Simulation summary

r2SCAN+rVV10 run on Si0.5Ge0.5(100)-(2×1), with one H on each dimer atom, after replacing 6.5 H per nm² by I, simulation cell with a 1.23 nm² cross-section parallel to the surface (remark: from a provisional projection; one random arrangement of the alloy) finished: I-Ge ICOHP (avg.), added I attached to 1 Ge = -5.05 eV, mean ICOBI per I–Ge bond, added I with 1 Ge neighbours = 0.95